Computed values

[r²SCAN] tetragonal TiNi2ZnAl4 [I4/mmm, #139], substitutional vanadium on the titanium site, 1 of 4 replaced: lattice constant a = 3.904 Å, lattice constant c = 14.04 Å, mean distance from the doped site to its 12 nearest neighbours = 2.753 Å, change in volume per atom = -1.114 %
[r²SCAN] rhombohedral CoCu2Al2 [R3m, #160], In_Al center (next to 9 Al and 3 Co), 1 of 14 replaced: lattice constant a = 2.706 Å, lattice constant c = 31.02 Å, mean distance from the doped site to its 12 nearest neighbours = 2.757 Å, change in volume per atom = 2.077 %
[r²SCAN] tetragonal ScFe4P2 [P42/mnm, #136], Ru_Fe center, 1 of 16 replaced: lattice constant a = 7.164 Å, lattice constant c = 3.557 Å, mean distance from the doped site to its 9 nearest neighbours = 2.547 Å, change in volume per atom = -0.237 %
[r²SCAN] rhombohedral SnHgS2 [R-3m, #166]: lattice constant a = 3.659 Å, lattice constant c = 27.39 Å, density = 6.016 g/cm³, mean distance to the nearest neighbour = 2.846 Å, shortest distance between two atoms = 2.575 Å
[r²SCAN] MoAl5 [R-3c], Zn substituting for Mo, 12.5% Zn: lattice constant a = 4.895 Å, lattice constant c = 26.44 Å, mean distance from the doped site to its 12 nearest neighbours = 2.818 Å, change in volume per atom = 0.591 %
[GGA-PBEsol] CoCu6Al [R-3m]: lattice constant a = 4.023 Å, lattice constant c = 19.79 Å, density = 8.391 g/cm³, mean distance to the nearest neighbour = 2.443 Å, shortest distance between two atoms = 2.436 Å
[GGA-PBEsol] hexagonal cobaltous oxide [P63mc, #186] (remark: not the ground state): lattice constant a = 2.697 Å, lattice constant c = 5.855 Å, density = 6.749 g/cm³, mean distance to the nearest neighbour = 1.857 Å, shortest distance between two atoms = 1.857 Å [experimental value: CoO (cubic, Fm-3m): density = 6.45 g/cm³ (298 K)]
[r²SCAN] orthorhombic Ca2CdAsSb [Cmc21, #36], Bi_Cd center, 1 of 6 replaced: lattice constant a = 4.468 Å, lattice constant b = 16.88 Å, lattice constant c = 7.591 Å, change in volume per atom = 2.331 %
[r²SCAN] La3Pt4 [R-3], Lu substituting for La, 1 in 12: lattice constant a = 13.84 Å, lattice constant c = 5.817 Å, mean distance from the doped site to its 10 nearest neighbours = 3.078 Å, change in volume per atom = -1.448 %
[r²SCAN] rhombohedral HgGa4As4Se [R3m, #160]: lattice constant a = 4.047 Å, lattice constant c = 50.52 Å
[r²SCAN+D3(BJ)] HfSnSe4 [P-3m1]: lattice constant a = 3.783 Å, lattice constant c = 24.90 Å
[r²SCAN] tetragonal Y2Sc4Ge3O2 [I4/mmm, #139]: lattice constant a = 4.258 Å, lattice constant c = 22.88 Å